Calculated properties

An H atom (neighbours Ga at 1.53 Å (which has 3 O); nearest O at 2.86 and 2.91 Å) at interstitial H (charge -1; as H on metal; nearest metals Ga at 1.5 Å, Ga at 3.2 Å and In at 4.0 Å) in low-density a-InGaZnO<sub>4</sub> (ρ = 4.75 g/cm³) was studied in LAK on r2SCAN geometries (remark: such values missed their lab check, which had only other elements; a learned potential made the glass; usually not the lowest form at this charge), where its ²H quadrupole coupling constant C_Q equals 0.086 MHz and its quadrupolar asymmetry parameter η<sub>Q</sub> equals 0.01.